DFT results

Na4CuAgCl6 in Cmmm by M06-SX (remark: doubtful: it includes the strain energy of another functional's geometry) → alloy formation enthalpy from the I4/mmm parent compounds Na2AgCl3 and Na2CuCl3 1.281 meV per atom